At the r2SCAN level, the (131) surface of Y2NiSn6 in Cmmm (no spin) shows an electron work function of 4.03 eV. According to r²SCAN+rVV10, YSi3(010) in Cmcm has an electron work function of 5.22 eV. At the r2SCAN level, CaAu3Cd2(11-20) in P6_3/mmc shows an electron work function of 3.83 eV. At the r2SCAN level, Nb2AuN(001) in Cmcm shows an electron work function of 4.03 eV.